Simulation summary

crystal & symmetry & functional & computed electronic band gap [eV] \\
\hline
Al3GaS2Se4 & P1 & DFT-HSE06 & 3.04 \\